Formula & Space group & Case & Functional & Density of states within about 0.2 eV of the Fermi level [states/eV per atom] \\
\hline
Ru-Rh-Ni compound Ru$_{4}$RhNi & P3m1 & pressure: 7.5 GPa & HSE06 & 0.691 \\